Within r2SCAN, Sr₂Al₃Si in No. 166 is found to have an interband ε2 (3 eV) of 14 and an interband ε2 (5 eV) of 6.3.
Within r2SCAN, Nb₂MoIr in No. 123 is found to have a states at the Fermi level per eV per atom of its element (Nb 4d) of 0.70, a states at the Fermi level per eV per atom of its element (Mo 4d) of 0.33 and a states at the Fermi level per eV per atom of its element (Ir 5d) of 0.66.
LiAlI₄ in No. 82 was studied in r2SCAN+rVV10, where its elastic constant (C11) equals 14.7 GPa, its elastic constant (C12) equals 4.4 GPa, its elastic constant (C13) equals 9.4 GPa, its elastic constant (C33) equals 16.4 GPa, its elastic constant (C44) equals 9.0 GPa and its elastic constant (C66) equals 5.1 GPa.
The 119Sn Mössbauer effect in ErCoSn in No. 62 was studied in r2SCAN, where its isomer shift against CaSnO3 or SnO2 (Sn) equals 1.61 mm/s, its quadrupole splitting (Sn) equals -0.50 mm/s, its field gradient Vzz (Sn) equals 5.78 ×10²¹ V/m² and its field gradient's asymmetry (Sn) equals 0.52.
Within r2SCAN+rVV10 shifted to the HSE06 gap, Cs₃SiTe₃ in No. 12 is found to have a calculated onset above band gap of 0.30 eV, an onset of direct absorption at 10 per μm of 3.14 eV, a direct absorption at 589 nm of 0.00 per μm and an efficiency of an ideal solar cell 0.5 μm thick by direct absorption of 6.5 %.
Within r2SCAN, ordered GeSe₀.₇₅S₀.₂₅ in No. 31 is found to have a density of 5.03 g/cm³.
Within r2SCAN, V₄CoIr₄ in No. 139 is found to have an absorption of a small sphere in water (400 to 700 nm) of 6.4 μm²/μm³ and an absorption of a small sphere in water (700 to 1350 nm) of 2.6 μm²/μm³.
Within HSE06, Na5TiCl8 in Cmmm is found to have a calculated band gap of 2.9 eV.